Computed values

| Compound | Symmetry | Method | Result |
|---|---|---|---|
| MgCd3Sb8 | C222 | r2SCAN+rVV10 | density 5.93 g/cm³; energy above competing phases 25 meV/atom; cohesive energy 2.41 eV/atom |
| Sc6Os6Ge4BAs | P-62m | r²SCAN | density 10.62 g/cm³; cohesive energy 6.14 eV/atom; states at Fermi level 0.248 per eV per atom |